Computed values

| Formula | System | Functional | Remark | Result |
|---|---|---|---|---|
| α-quartz GeO$_{2}$ | Si$_{Ge}$-Y$_{Ge}$, charge -1, C1 symmetry, local vibrational mode: the 7th highest of 7, in a phonon gap | DFT (r2SCAN) | its lab check passed, but had no case like this; the structure may be metastable in r2SCAN | mode frequency (harmonic) 362 cm-1; harmonic frequency with the defect's ²⁸Si replaced by ³⁰Si 360 cm-1 |
| pristine Ru(0001) | band of the bend of CH bonded to two C and Ru (mixed with the bend of CH bonded to two C; the 2nd highest in wavenumber of 6 such; one mode per cell) at the reacting site before the step C5H5* + H* → CpH (earlier: CpH dissociates at a bond to H), 1.0 nm² surface cell | DFT (PBEsol) | such values missed their lab check in r2SCAN+rVV10 | harmonic normal-mode frequency 1181 cm-1 |
| AlN(10-10), with one NH2 on each top Al and one H on each top N | band of the rock of NH2 bonded to Al and Hf (mixed with the antisymmetric Al-N stretch of NH bonded to three Al; one mode per cell) at the reacting site after the step N-H* + N-Hf(NH2)3* → (N)2Hf(NH2)2* + NH3 (earlier: HfCl4 binds at N-H and loses Cl as HCl, then NH3 replaces the grafted group's Cl with NH2, releasing HCl (three times)), 0.9 nm² cell | rev-vdW-DF2 | the product may have lower forms | harmonic normal-mode frequency 651 cm-1 |
| (0001) face of beta-Si$_{3}$N$_{4}$ carrying 6.0 NH$_{2}$ sites and 6.0 NH sites per nm² | band of the wag of NH2 bonded to Hf and Si (the 3rd highest in wavenumber of 3 such; one mode per cell) at the reacting site before the step N-H* + N-HfCl3* → (N)2HfCl2* + HCl (earlier: HfCl4 binds at N-H and loses Cl as HCl), 1.5 nm² surface cell | r2SCAN+rVV10 | such values missed their lab check in r2SCAN+rVV10; less sure, as it couples to atoms that were held | harmonic normal-mode frequency 741 cm-1; harmonic vibrational frequency upon H-to-D isotopic substitution 565 cm-1 |
| alpha-cristobalite SiO$_{2}$ (101) surface carrying 4.9 × 10¹⁴ single silanols/cm² | band of the O-H stretch of weakly hydrogen-bonded OH bonded to Hf and Si (one mode per cell) at the reacting site after the step O-HfI3* + NH3 → O-HfI2(NH2)* + HI (earlier: HfI4 binds at O-H and loses I as HI), 1.6 nm² surface cell | DFT (PBEsol) | such values missed their lab check in r2SCAN+rVV10; another conformer than in r2SCAN+rVV10; the product may have lower forms | harmonic normal-mode frequency 3472 cm-1 |
| clean, 2×1-reconstructed (001) face of germanium | band of the antisymmetric B-H stretch of BH2 bonded to two Ge (one mode per cell) at the reacting site after the step BH3(g) → BH2* + H* (at the two atoms of one dimer (bare Ge and bare Ge)), 2.6 nm² surface cell | DFT (PBEsol) | other bonds also changed, which the equation doesn't show; the product may have lower forms | harmonic normal-mode frequency 2523 cm-1 |
| Si(111), with one OH on each top Si atom | band of the Si-O stretch of OH bonded to Si (4 modes per cell) at the reacting site after the step O-H* + MoO2Cl2 → O-MoO2Cl* + HCl, 1.2 nm² cell | rev-vdW-DF2 | an idealized termination; the product may have lower forms | harmonic freq. (intensity-weighted avg.) 788 cm-1 |
| a-HfO$_{2}$ (6.7 OH/nm²) | band of the torsion of OH bonded to Hf (mixed with the antisymmetric Hf-O stretch of OH bonded to two Hf; the lower in wavenumber of 2 such; one mode per cell), 1.2 nm² surface cell | rev-vdW-DF2 | such values missed their lab check in r2SCAN+rVV10; one small patch, and a learned potential made the glass; less sure, as it couples to atoms that were held | harmonic normal-mode frequency 369 cm-1 |